Computed values

At the GFN1-xTB (tight binding) level, GeSi2C3 in P63mc, #186 shows an electron effective mass m* of 0.62 m_e. At the LAK level, AlGaSbAs in Pm, #6 (1 + 1 superlattice) shows an electron effective mass m* of 0.08 m_e. At the DFT (LDA) level, Sb2SSeI2 in Pmn21, #31 shows an electron effective mass m* of 0.30 m_e. When GaP (F-43m) is measured, the electron mass is 0.25 m_e (n-type, cyclotron mass, B along [100], pulsed-field cyclotron resonance). According to DFT (PBE), zinc blende gallium phosphide (remark: doubtful) has an electron effective mass m* of 0.10 m_e. At the DFT (PBEsol) level, Sn2SiGeC4 in P3m1, #156 (1 + 1 superlattice) shows an electron effective mass m* of 0.32 m_e. At the DFT (PBE) level, A-type scandium oxide shows an electron effective mass m* of 0.92 m_e. According to DFT (r2SCAN), Zn2HgCdS2Se2 in P3m1, #156 (3 + 3 superlattice) has an electron effective mass m* of 0.12 m_e. At the DFT (PBE) level, rock-salt CsCl in Fm-3m shows an electron effective mass m* of 0.43 m_e. According to DFT (PBEsol), SnGeS2 in Cmc21, #36 has an electron effective mass m* of 0.30 m_e. According to DFT (PBE), Y2ScInN4 in R-3m (1 + 1 superlattice) has an electron effective mass m* of 0.39 m_e. According to DFT (PBEsol), defect chalcopyrite mercury thiogallate has an electron effective mass m* of 0.18 m_e. According to DFT (PBEsol), B1 sodium chloride has an electron effective mass m* of 0.39 m_e. At the DFT (PBE) level, CsRbCa2Y2Te6 in Amm2 (1 + 1 superlattice) shows an electron effective mass m* of 0.85 m_e. At the DFT (PBE) level, tin carbide (SnC) in P63mc, #186 shows an electron effective mass m* of 0.07 m_e. At the DFT (PBE) level, gadolinium scandate (GdScO3) in P-3m1, #164 (2 + 2 superlattice) (remark: doubtful) shows an electron effective mass m* of 6.61 m_e. According to PBE+D3(BJ), TiCl4 in P2/c (remark: doubtful) has an electron effective mass m* of 3.80 m_e.